Q: What does r²SCAN give for cubic V7Ru (space group Im-3m)?
A: The D(E_F) is 1.25 per eV per atom.

Q: What does r²SCAN give for rhombohedral Ag(BF4)3 (space group R3c)?
A: The conduction-band effective mass is 8.60 m_e.

Task: estimate the r²SCAN result for orthorhombic Ca2RhCuIn (space group Imm2).
Answer: orbital-resolved DOS at E_F for Ca 3d (eV⁻¹ per Ca atom) 0.31, orbital-resolved DOS at E_F for Rh 4d (eV⁻¹ per Rh atom) 0.55, orbital-resolved DOS at E_F for Cu 3d (eV⁻¹ per Cu atom) 0.096, orbital-resolved DOS at E_F for In 5s (eV⁻¹ per In atom) 0.043 and orbital-resolved DOS at E_F for In 5p (eV⁻¹ per In atom) 0.94

Task: estimate the r²SCAN result for tetragonal LaNiSb2 (space group P4/nmm).
Answer: resistivity–mean free path product along the worst axis 65.1 ×10⁻¹⁶ Ω m²

Q: What does r²SCAN give for Ba4LaTa3O12 (space group Im-3m)?
A: The EFG asymmetry parameter η at the Ta site is 0.00, the modulus of the tantalum nuclear quadrupole coupling e²Qq/h is 4316 MHz and the highest-frequency Ta NQR line is 925 MHz.

Task: estimate the HSE06 result for Ca2CoVO6 (space group P21/m).
Answer: computed bandgap 2.5 eV

Q: What does r²SCAN give for monoclinic Cs2Au2Hg (space group C2/c)?
A: The NN Au–Au separation is 2.87 Å, the NN Au–Hg separation is 2.97 Å and the NN Cs–Au separation is 3.53 Å.

Q: What does r²SCAN+rVV10 give for triclinic C20H10ClFN2O (space group P-1)?
A: The splitting of the top two valence bands is 0.16 eV.

Q: What does r²SCAN give for tetragonal IrPdZnSn (space group I-4m2)?
A: The D(E_F) is 0.31 per eV per atom.

Q: What does r²SCAN give for Cs2PbPdF6 (space group Fm-3m)?
A: The E above hull is 20 meV/atom, the energy of cohesion is 3.77 eV per atom, the crystallographic density D_x is 5.92 g/cc and the ΔH_f (incl. SOC) is -2.381 eV per atom.

Task: estimate the HSE06 result for orthorhombic Ce3NS3 (space group Pnma).
Answer: computed bandgap 1.3 eV

Q: What does r²SCAN give for LaCu2SnN (space group Cmcm)?
A: The modulus of the copper nuclear quadrupole coupling e²Qq/h is 30.0 MHz, the highest-frequency Cu NQR line is 16.6 MHz, the electric field gradient V_zz at Sn is -21.2 ×10²¹ V/m², the EFG asymmetry parameter η at the Sn site is 0.06, the electric field gradient V_zz at N is 4.51 ×10²¹ V/m² and the EFG asymmetry parameter η at the N site is 0.27.